First-principles data

## SrSc2S4 (Pnma, No. 62)
r²SCAN results
mass density: 3.34 g/cm³
energy relative to the most stable decomposition products: -39 meV/atom
E_coh: 5.41 eV atom⁻¹

## NaRe2O6 (Fm-3m)
r²SCAN results
twice the first moment of the Eliashberg function α²F(ω) in r2SCAN: 759 meV²
electron-phonon-coupling-weighted log-average phonon energy: 43.7 meV

## LiOs2Be7Si2 (P3m1, No. 156)
r²SCAN results
resistivity ρ at 300 K: 47.3 μΩ·cm

## ZrTaNi6 (P-6m2, No. 187)
r²SCAN results
formation energy: -0.38 eV atom⁻¹

## digallium pentatelluride (I4/m, No. 87)
r2SCAN+rVV10 results
lowest optical phonon frequency at Γ: 67 cm-1
highest Γ-point phonon frequency including LO–TO splitting: 235 cm-1

## Sr(PF6)Cl (P4/nmm, No. 129)
r²SCAN results
V/N: 14.6 Å³ per atom

## LiSnN (R-3m, No. 166)
HSE results
theoretical minimum direct band gap: 1.78 eV

## TbB2C2 (P4/mbm, No. 127)
PBEsol, quasi-harmonic to first order results
PBEsol coefficient of linear thermal expansion (CLTE) at 300 K, averaged over the three axes: 6.3 ppm/°C
average αL (PBEsol, 300–1000 K): 7.9 ppm/°C
average Grüneisen parameter at 300 K (PBEsol): 1.29
(∂P/∂T)_V at 300 K from PBEsol: 3.06 MPa/K

## RbInSi2Te6 (P1)
r2SCAN+rVV10 results
net magnetic moment μ: 0.00 μ_B/atom

## AgBi2S3Cl (P21/m)
r²SCAN results
formation energy: -0.48 eV atom⁻¹

## LiNbCl6 (R-3), temperature: 900, bands: hse06, carriers: holes, doping: 19
strained cells' levels (r2SCAN, without spin-orbit coupling) results
DP constant for holes: 0.7 eV

## LiLa2Cu2 (P4/mbm, No. 127)
GGA-PBEsol results
net magnetic moment μ: 0.00 μ_B/atom

## Ag2ZnSiS4 (Pc)
r2SCAN+rVV10 results
mass density: 4.42 g/cm³
energy relative to the most stable decomposition products: -12 meV/atom
E_coh: 3.75 eV atom⁻¹
experiment: density 4.366 g/cm³ (monoclinic, calculated from X-ray cell)

## Li2CaCd (Fm-3m, No. 225)
r²SCAN results
V/N: 22.8 Å³ per atom

## ClO2F7 (C2, No. 5)
the Bethe-Salpeter equation for an X-ray absorption spectrum (on r2SCAN's bands) results
BSE absorption cross-section at the first O K-edge peak: 7.089 Mb

## Cs2NaCrCl6 (Fm-3m, No. 225)
r2SCAN+rVV10 results
V/N: 26.6 Å³ per atom